r2SCAN+rVV10 gives rutile TiO2 with 2 Er for Ti and 1 O vacancy in 16 formula units (lowest arrangement found, stress-free, space group P1) (remark: not checked against measurements; the rutile cell can't hold a distortion that may lower it) an average length of the bonds to titanium of 1.931 Å, a shortest Ti–ligand distance of 1.761 Å, an effective co-ordination number of titanium of 5.4, a largest Ti displacement magnitude u_max from ideal positions of 0.47 Å, an average length of the bonds to erbium of 2.203 Å and a shortest Er–ligand distance of 2.143 Å.
one-shot HSE06 on r2SCAN+rVV10 orbitals and geometries predicts that an unsupported (010) nanosheet comprising 6 cationic layers of orthorhombic Pca21-ZrO₂ (polar axis: c, biaxial strain: -1.5%, adsorbates: none) (remark: not checked against measurements; the k-mesh can miss a band edge) has an ionisation potential averaged over the two faces of 8.11 eV, an electron affinity averaged over both surfaces of 2.72 eV and a computed band-gap energy (counting any surface states) of 5.39 eV.
ωB97M-V//ωB97X-D3(BJ) predicts that the gas-phase oxidative addition of H₂O to Ir(acac) giving IrH(acac)(OH) (acac: acetylacetonate) (remark: this method missed its lab check on activation energies) has an activation enthalpy at 298 K relative to the separated reactants on the singlet surface of -58.5 kJ/mol.
RPBE//rev-vdW-DF2 predicts that Cp/NiSi(111) (Ni/Si-terminated) (slab cell with a surface area of 1.16 nm²) (remark: not checked against measurements; the surface itself rearranges) has an average formation energy per adsorbed species at 3.5 per square nanometre, relative to CH₄ and H₂ in the gas phase of 6.64 eV and an average formation energy per adsorbed species at 4.3 per square nanometre, relative to CH₄ and H₂ in the gas phase of 6.97 eV.
PBEsol (partly with r2SCAN force constants) + T-matrix and Boltzmann transport predicts that a Sc-for-Ga substitution in monoclinic Ga₂O₃ (octahedral Ga site, neutral charge state, directionally averaged) (remark: the same calculation in r2SCAN missed its lab check) has a concentration of defects at which the phonon thermal conductivity at 300 K falls by 10% of 4.1e+20 cm^-3.
HSE06 (relaxed in HSE06) gives interstitial H in amorphous In-Ga-O with an In/Ga atomic ratio of 1/5 (sample-averaged) (remark: a learned potential made the glass; the activation energy is too high, to judge by measurements) a migration energy for long-range transport measured from the global-minimum site, charge state +1 of 1.47 eV.
scalar-relativistic r2SCAN predicts that the isolated neutral P–As diatomic system (energies in the center-of-mass system, collision at zero impact parameter, lowest state found) (remark: not checked against measurements) has a minimum approach distance at an energy of 1000 eV of 0.4988 Å and a minimum approach distance at an energy of 3000 eV of 0.3287 Å.
RPBE//rev-vdW-DF2 predicts that cyclo[C(CH2CH3)CH2CH2CHCH] adsorbed on Ni(111) (remark: the same calculation in rev-vdW-DF2 missed its lab check) has an E_form using CH₄ gas and H₂ gas as references of 7.71 eV.
r2SCAN-D4//ωB97X-D3(BJ) predicts that the reactant complex of the gas-phase abstraction Co(tmeda)Cl2 + SiH3 → Co(tmeda)Cl + SiH3Cl (triplet; tmeda: tetramethylethylenediamine) (remark: not checked against measurements; spin-contaminated) has an enthalpy change from the free reactants at 298 K of -108.1 kJ/mol.
HISS predicts that interstitial O in amorphous In-Ga-O with an In/Ga atomic ratio of 2/1 (at a site where it rests at charge 0 as a peroxide ion, with O bonded to In at 2.14 Å, In at 2.15 Å, and O bonded to In at 2.27 Å, In at 2.28 Å, In at 2.63 Å, Fermi level at the conduction band minimum, against ½O2) (remark: a learned potential made the glass; not checked against measurements, and a related check on crystals missed; one site in one model; includes a lasting rearrangement of the glass) has a formation energy in charge state 0 of 0.30 eV.
HSE06 gives a Cl-for-C substitution in 4H-SiC in P6₃mc (4H polytype, charge +2, spin 1/2, on the hexagonal site of C, about Cs symmetry, nucleus: Si with 3 C at 1.83 Å, 1 Cl at 2.50 Å and 3 Si at 2.62 to 2.63 Å, with the most spin) (remark: the isotropic part lacks core polarization) an isotropic hyperfine constant a(²⁹Si) of -123 MHz and a b(²⁹Si) (A∥ = a + 2b) of -46.0 MHz.
ωB97M-V//ωB97X-D3(BJ) predicts that gaseous Sn(acac) (name: (acetylacetonato)tin) (remark: a ground state's spin is unsure) has a change in anion energy upon geometry optimization from the neutral structure of -0.32 eV.